Compound & Case & Functional & Remark & Result \\
\hline
α-cristobalite SiO$_2$(101) with a single-silanol surface concentration of 4.9 × 10¹⁴ cm⁻² & reaction O-AlMeCl* + NH3 → O-AlMe(NH2)* + HCl (co-reactant's ligand exchange; following O-H* + AlMe2Cl → O-AlMeCl* + CH4; the grafted Al is bonded to one O and one OH of the surface), 1.63 nm² cell & r2SCAN+rVV10 & - & position of the slab's highest filled level on the vacuum scale prior to the reaction step -7.32 eV; vacuum-referenced LUMO level of the slab prior to the reaction -1.82 eV \\
α-Al$_2$O$_3$(0001) (hydroxylated, bridging OH: 15.3 nm⁻²) & band of the C-O stretch of CO bonded to Ru (the lower in wavenumber of 2 such; one mode per cell) at the reacting site after the step Ru(chd)(CO)3 → Ru(chd)(CO)2* + CO (chd = 1,3-cyclohexadiene), 1.4 nm² cell & GGA-PBEsol & the product may have lower forms & average length of the stretching bonds 1.167 Å \\
bare amorphous HfO2 & C atom (in C2H5S; bonded to 2 H, C and S) of reacted EtSH (split into C2H5S (on Hf) and H (on O)), coverage 0.84 per nm² & HSE06 ΔSCF on r2SCAN+rVV10 geometries & its lab check passed, but had no case like this; one small patch, and a learned potential made the glass; other products may be lower & BE(C 1s) relative to E$_{vac}$ of the surface prior to adsorption (single-line experimental calibration) 289.86 eV \\
β-Si$_3$N$_4$(0001) terminated with 6.0 NH$_2$ and 6.0 NH groups per nm² & reaction N-SiHCl2* + NH2 → N-SiCl2* + NH3 (hydrogen abstraction by a radical; following N-H* + SiHCl3 → N-SiHCl2* + HCl; the grafted Si is bonded to one NH of the surface), 1.50 nm² cell & r2SCAN+rVV10 & no other adsorption site was searched & ΔZPE_ads (pre-reaction state) 0.04 eV \\